amorphous phase of In-Ga-Zn-O with 2:1:1 cation stoichiometry, Zn atom (bonded to 4 O; 2.45 Å from the defect) at interstitial H (charge -1; as H on metal; nearest metals In at 1.7 Å, In at 2.1 Å, Zn at 2.5 Å, In at 3.2 Å and In at 3.4 Å) by HSE06 on r²SCAN geometries (remark: such values missed their lab check; a learned potential made the glass; usually not the lowest form at this charge; includes a lasting rearrangement of the glass) => quadrupole coupling C_Q of ⁶⁷Zn -16.3 MHz